First-principles data

crystal & symmetry & system & method & result \\
\hline
tetragonal ordered Mg$_{0.4}$Cd$_{0.6}$Se & I$\bar{4}$m2 & indium atom occupying a cadmium lattice site (InCd), site 4e at 0 0 0.2 & r2SCAN+rVV10 with HSE06 band edges & (0/1+) thermodynamic transition level above the valence band edge 2.22 eV; (0/1+) thermodynamic transition level below the conduction band edge 0.03 eV \\
monoclinic Y$_5$ScN$_6$ & C2/m & hydrogen interstitial (H$_{i}$) & r2SCAN with HSE06 band edges & (0/1+) thermodynamic transition level above the valence band edge 1.07 eV; (0/1+) thermodynamic transition level below the conduction band edge 0.00 eV \\
cubic Dy$_4$PdGa$_{12}$ & Im$\bar{3}$m & neutral vacancy on the dysprosium sublattice (VDy), Dy-rich & r²SCAN & energy of formation with atoms fixed at their unrelaxed positions 3.67 eV; change in total magnetization ΔM (4f moments not counted) 0.0 μ_B \\
tetragonal MgZrNi$_2$Bi$_2$(001) & I$\bar{4}$2d & outermost layer a half layer of Ni, subsurface MgZrBi$_2$, from the bulk band edges & r²SCAN & IP 3.7 eV \\